r2SCAN shifted to the HSE06 gap gives NaBiP4O12 in P21/c a refractive index at long wavelengths of 1.68, an electronic permittivity of 2.83, a refractive index at 589 nm of 1.70, a birefringence at long wavelengths of 0.043, a birefringence at 589 nm of 0.046 and a Abbe number of 52.
r2SCAN shifted to the HSE06 gap gives orthorhombic antiperovskite Ca₃GeO in Pnma a refractive index at long wavelengths of 3.46, an electronic permittivity of 12.0, a refractive index at 589 nm of 3.39, a birefringence at long wavelengths of 0.015, a birefringence at 589 nm of 0.037 and an onset of direct absorption at 1 per μm of 0.70 eV.